Task: estimate the LAK on r²SCAN geometries result for a Zn atom (bonded to 5 O; 2.49 Å from the defect) at interstitial H (charge -1; as a hydroxyl; nearest metals Zn at 2.4 Å, Ga at 2.4 Å, Zn at 2.5 Å, In at 2.7 Å and In at 2.8 Å) in amorphous InGaZnO4 (remark: such values missed their lab check; a learned potential made the glass; metals trap two of the electrons, and in HSE06 such forms are almost never as stable as charge +1).
Answer: quadrupole coupling C_Q of ⁶⁷Zn -9.6 MHz